DFT results

polar orthorhombic (Pca21) Hf0.5Zr0.5O2 with Gd on 6.25% of the cation sites and compensating vacancies on 1.56% of the O sites, biaxially strained (-2%) (001) film, one Hf15Zr15Gd2O63 special quasi-random supercell, monodomain state, direction 1 the long axis and direction 3 the polar axis, with P measured from fluorite | LDA (remark: not checked against measurements) | elastic stiffness constant C11 442 GPa | elastic stiffness constant C22 389 GPa | elastic stiffness constant C33 409 GPa | elastic stiffness constant C23 148 GPa | elastic stiffness constant C13 155 GPa | elastic stiffness constant C12 207 GPa
polar orthorhombic (Pca21) ZrO2 with Sr on 9.38% of the cation sites and compensating vacancies on 4.69% of the O sites, stress-free, one quasi-random Zr29Sr3O61 cell, single domain, axis 1 the long one and 3 along the polarization as counted from fluorite | PBEsol (remark: not checked against measurements) | elastic stiffness constant C11 279 GPa | elastic stiffness constant C22 321 GPa | elastic stiffness constant C33 329 GPa | elastic stiffness constant C23 119 GPa | elastic stiffness constant C13 110 GPa | elastic stiffness constant C12 122 GPa
wurtzite GaN with Mg on 8.33% of the cation sites and Zr on 8.33% of the cation sites, (0001) film at 0% biaxial strain, one quasi-random Ga40Mg4Zr4N48 cell, single domain | PBEsol (remark: not checked against measurements) | elastic stiffness constant C11 302 GPa | elastic stiffness constant C12 128 GPa | elastic stiffness constant C13 102 GPa | elastic stiffness constant C33 303 GPa | elastic stiffness constant C44 79 GPa
La–Ti co-doped polar o-phase ZrO2 (Pca2_1) with La on 6.25% and Ti on 3.12% of cation sites, compensated by vacancies on 1.56% of O sites, σ = 0, Zr29La2TiO63 SQS (one configuration), monodomain, direction 1 = longest axis, direction 3 = +P defined from the fluorite structure | r2SCAN (remark: not checked against measurements) | elastic stiffness constant C11 273 GPa | elastic stiffness constant C22 345 GPa | elastic stiffness constant C33 344 GPa | elastic stiffness constant C23 110 GPa | elastic stiffness constant C13 79 GPa | elastic stiffness constant C12 102 GPa
polar orthorhombic (Pca21) Hf0.5Zr0.5O2 with Yb on 6.25% of the cation sites and compensating vacancies on 1.56% of the O sites, stress-free, one quasi-random Hf15Zr15Yb2O63 cell, single domain, axis 1 the long one and 3 along the polarization as counted from fluorite | r2SCAN+rVV10 (remark: not checked against measurements) | elastic stiffness constant C11 378 GPa | elastic stiffness constant C22 389 GPa | elastic stiffness constant C33 384 GPa | elastic stiffness constant C23 129 GPa | elastic stiffness constant C13 118 GPa | elastic stiffness constant C12 152 GPa
HfO2 in the polar orthorhombic Pca2_1 structure with Zr replacing 25% of the cations, the dopants filling adjacent (001) cation planes of the polar phase in turn, zero stress, Hf24Zr8O64 supercell, single domain, axis 1 ∥ long axis, axis 3 ∥ P (fluorite reference) | r2SCAN (remark: not checked against measurements) | elastic stiffness constant C11 382 GPa | elastic stiffness constant C22 411 GPa | elastic stiffness constant C33 403 GPa | elastic stiffness constant C23 132 GPa | elastic stiffness constant C13 110 GPa | elastic stiffness constant C12 146 GPa
Al0.67Sc0.33N (wurtzite), Y content 4.17% of cation sites, cell and ions relaxed to zero stress, one Al30Sc16Y2N48 SQS cell, single ferroelectric domain | r2SCAN (remark: not checked against measurements) | elastic stiffness constant C11 297 GPa | elastic stiffness constant C12 147 GPa | elastic stiffness constant C13 130 GPa | elastic stiffness constant C33 200 GPa | elastic stiffness constant C44 100 GPa
wurtzite Al0.75Sc0.25N co-doped with Mg (2.08% of cation sites) and Hf (2.08% of cation sites), cell and ions relaxed to zero stress, one Al34Sc12HfMgN48 SQS cell, single ferroelectric domain | r2SCAN+rVV10 (remark: not checked against measurements) | elastic stiffness constant C11 323 GPa | elastic stiffness constant C12 148 GPa | elastic stiffness constant C13 130 GPa | elastic stiffness constant C33 242 GPa | elastic stiffness constant C44 103 GPa
AlN (wurtzite), In content 16.7% of cation sites, (0001)-oriented film at +1% biaxial strain, single Al40In8N48 special quasirandom structure, monodomain | r2SCAN (remark: not checked against measurements) | elastic stiffness constant C11 347 GPa | elastic stiffness constant C12 119 GPa | elastic stiffness constant C13 102 GPa | elastic stiffness constant C33 335 GPa | elastic stiffness constant C44 108 GPa
cation-deficient wurtzite AlN with 2.08% of cation sites vacant to compensate Zr on 6.25% of cation sites, (0001)-oriented film at +3% biaxial strain, single Al44Zr3N48 special quasirandom structure, monodomain | r2SCAN (remark: not checked against measurements) | elastic stiffness constant C11 321 GPa | elastic stiffness constant C12 102 GPa | elastic stiffness constant C13 108 GPa | elastic stiffness constant C33 237 GPa | elastic stiffness constant C44 126 GPa
Y–Ga co-doped polar o-phase ZrO2 (Pca2_1) with Y on 3.12% and Ga on 3.12% of cation sites, compensated by vacancies on 1.56% of O sites, σ = 0, Zr30YGaO63 SQS (one configuration), monodomain, direction 1 = longest axis, direction 3 = +P defined from the fluorite structure | HSE06 (remark: not checked against measurements) | elastic stiffness constant C11 322 GPa | elastic stiffness constant C22 395 GPa | elastic stiffness constant C33 395 GPa | elastic stiffness constant C23 131 GPa | elastic stiffness constant C13 97 GPa | elastic stiffness constant C12 130 GPa
AlN (wurtzite), Yb content 8.33% of cation sites, cell and ions relaxed to zero stress, one Al44Yb4N48 SQS cell, single ferroelectric domain | HSE06 (remark: not checked against measurements) | elastic stiffness constant C11 364 GPa | elastic stiffness constant C12 142 GPa | elastic stiffness constant C13 118 GPa | elastic stiffness constant C33 325 GPa | elastic stiffness constant C44 112 GPa
wurtzite AlN co-doped with Zn (8.33% of cation sites) and Hf (8.33% of cation sites), (0001)-oriented film at -3% biaxial strain, single Al40Zn4Hf4N48 special quasirandom structure, monodomain | LDA (remark: not checked against measurements) | elastic stiffness constant C11 397 GPa | elastic stiffness constant C12 185 GPa | elastic stiffness constant C13 132 GPa | elastic stiffness constant C33 392 GPa | elastic stiffness constant C44 84 GPa
polar orthorhombic (Pca21) Hf0.5Zr0.5O2 with Al on 18.8% of the cation sites and compensating vacancies on 4.69% of the O sites, σ = 0, Hf13Zr13Al6O61 SQS (one configuration), monodomain, direction 1 = longest axis, direction 3 = +P defined from the fluorite structure | r2SCAN+rVV10 (remark: not checked against measurements) | elastic stiffness constant C11 318 GPa | elastic stiffness constant C22 343 GPa | elastic stiffness constant C33 320 GPa | elastic stiffness constant C23 114 GPa | elastic stiffness constant C13 90 GPa | elastic stiffness constant C12 122 GPa
HfO2 (Pca2₁), stress-free, single domain, axis 1 the long one and 3 along the polarization as counted from fluorite | r2SCAN (remark: not checked against measurements) | elastic stiffness constant C11 391 GPa | elastic stiffness constant C22 418 GPa | elastic stiffness constant C33 411 GPa | elastic stiffness constant C23 134 GPa | elastic stiffness constant C13 112 GPa | elastic stiffness constant C12 149 GPa
polar orthorhombic (Pca21) Hf0.5Zr0.5O2 with Ta on 3.12% of the cation sites and N on 1.56% of the anion sites, σ = 0, Zr16Hf15TaO63N SQS (one configuration), monodomain, direction 1 = longest axis, direction 3 = +P defined from the fluorite structure | HSE06 (remark: not checked against measurements) | elastic stiffness constant C11 364 GPa | elastic stiffness constant C22 415 GPa | elastic stiffness constant C33 410 GPa | elastic stiffness constant C23 133 GPa | elastic stiffness constant C13 103 GPa | elastic stiffness constant C12 137 GPa